{"formula": "Si (elemental silicon)", "case": "Hf interstitial defect (Hf_{i}), charge 0, spin 1, about C3v symmetry, nucleus: Si with 4 Si at 2.34 to 2.46 Å and 1 Hf at 2.77 Å, 2.77 Å from the atom with the most spin, mean of 3 alike", "xc": "HSE", "remark": "the ground state is unsure; sensitive to the k-mesh; the isotropic part lacks core polarization", "isotropic hyperfine constant a(²⁹Si) [MHz]": -2.28, "axial spin-dipolar term b of the ²⁹Si A-tensor (A∥ = a_iso + 2b) [MHz]": -5.79}